Computed values

We ran vdW-DF-cx on Ca3Mg2Ag (space group P4/mmm) and found that its DOS within ~0.4 eV of EF is 0.749 states/eV per atom.